Ta at a Σ = 13 (431)[-111] symmetric tilt GB in face-centred cubic Cu, one solute atom per 0.98 nm² / r2SCAN meta-GGA (remark: this method missed its lab check) / min E_seg vs. substitutional solute in bulk Cu (E_seg < 0: segregation favored): -0.81 eV